r2SCAN gives YPdAs (space group F-43m) a volume of 21.3 Å³ per atom.

r2SCAN+D3(BJ) predicts that Ta2V2W3 (space group R-3m, rhombohedral) has a theoretical band gap of 0.00 eV.